{"compound": "(110) La3Cu2Zn surface", "space_group": "P4/mmm", "system": "7.7 Å film", "method": "HISS", "remark": "doubtful: it includes the strain energy of another functional's geometry", "surface energy [J/m2]": 0.86}
{"compound": "ScAlN2", "space_group": "P3m1", "system": "(11-20) surface, 6.6 Å film", "method": "mBEEF", "remark": "doubtful: it includes the strain energy of another functional's geometry", "surface energy [J/m2]": 1.49}
{"compound": "(100) RbK2H2F surface", "space_group": "I4/mmm", "system": "7.9 Å film", "method": "hybrid DFT (HSE06)", "surface energy [J/m2]": 0.31}
{"compound": "(100) Ca4BiTe2I surface", "space_group": "I4/mmm", "system": "12.7 Å film", "method": "DFT-PBEsol", "surface energy [J/m2]": 0.34}